Calculated properties

(101)-oriented TiO2/SiO2 superlattice in the rutile structure, 2 cation planes alternating with 1, zero external stress, symmetry P21/c, a, b, c directions of undistorted rutile
functional: PBEsol on r²SCAN+rVV10 geometries
remark: not checked against measurements
a-axis Born effective charge averaged over the O atoms: -2.50 e
mean Born effective charge Z*bb of O: -2.63 e
mean O Born charge Z* parallel to the c axis: -2.99 e

a-InGaO (In:Ga = 2:1), In atom (bonded to 5 O; 3.72 Å from the defect) at interstitial H (charge -1; as H on metal; nearest metals In at 1.8 Å, In at 2.2 Å, In at 2.5 Å, In at 3.0 Å and In at 3.2 Å)
functional: HSE06 on r²SCAN geometries
remark: such values missed their lab check, which had only other elements; a learned potential made the glass; usually not the lowest form at this charge; includes a lasting rearrangement of the glass
QCC C_Q for In-115: -223 MHz

Lu,Nb-codoped polar orthorhombic HfO2 (Pca2₁) with 3.12% Lu and 3.12% Nb on the cation sites, stress-free cell, one SQS of composition Hf30LuNbO64, uniform +P to -P reversal, polar ↔ spacer layers
functional: r²SCAN+rVV10
remark: this method missed its lab check; another path to the same state is lower; real films switch at far lower fields
Ec,int from the path's maximum slope, forward direction: 16.1 MV/cm
homogeneous-switching coercive field from the path's steepest slope, backward: 16.4 MV/cm

amorphous In-Ga-Zn oxide (In:Ga:Zn = 5:1:6), O atom (bonded to 3 In and 1 Ga; 3.87 Å from the defect) at an O vacancy holding one H (charge -1; as H on metal; the missing O was bonded to 2 In and 2 Zn; nearest metals Zn at 1.8 Å, In at 2.0 Å, Zn at 2.3 Å, In at 2.7 Å and In at 3.7 Å)
functional: DFT (r2SCAN)
remark: not checked against measurements; a learned potential made the glass; it may ionize in a larger cell; metals trap two of the electrons, and in HSE06 such forms are almost never as stable as charge +1; without the cell's charged background, about 0.2 eV higher per unit of positive charge; with the core hole its sign may differ
initial-state chemical shift of the O 1s binding energy from its mean in the defect-free film: 0.10 eV
defect-induced initial-state shift in the O 1s binding energy of the same atom: 0.02 eV

nickel disilicide (NiSi2) (Fm-3m), carbon atoms inserted at random interstitial positions, defect-to-lattice-site ratio 2.9:100
functional: DFT (PBEsol)
remark: many defects may have changed form on relaxing
ρ: 4.80 g cm⁻³
(V − V_perfect)/V_perfect at equal number of lattice sites (uncertainty ≥ 0.5 pp): 2.3 %

zb-AlN:Sc with Sc on 8.33% of cation sites, fully relaxed, single Al44Sc4N48 SQS
functional: r²SCAN+rVV10
V/N_cation: 21.40 Å³

breaking of the Si-O bond in a cluster model of SiO2, Si(OH)3-OSiH3, on reaction with F⁻ in the aqueous phase, with 6 extra explicit water molecules and 1 M etchant, via an associative route
functional: r²SCAN-D4/SMD//B3LYP-D4
remark: this method missed its lab check
free energy of the pre-reaction complex with respect to the isolated reactants at 25 °C: -6.8 kJ mol⁻¹
first transition-state free energy referenced to the reactants at infinite separation (silicon–fluorine bond formation, 25 °C): 30.0 kJ mol⁻¹
free energy of the adduct intermediate relative to the isolated reactants at 25 °C: 10.0 kJ mol⁻¹
ΔG‡(TS2) with respect to the separated reactants for Si–O bond scission at 25 °C: 49.2 kJ mol⁻¹
relative Gibbs energy of the post-reaction complex (25 °C, separated reactants as zero): 9.3 kJ mol⁻¹

gaseous W(CO)(PH3)⁺, sextet, cation of: carbonyl(phosphine)tungsten
functional: B2GP-PLYP-D3(BJ)//ωB97X-D3(BJ)
remark: the doublet is spin-contaminated, so the true gap may differ much
electronic spin-splitting energy, E(S = 1/2) − E(S = 5/2): 0.59 eV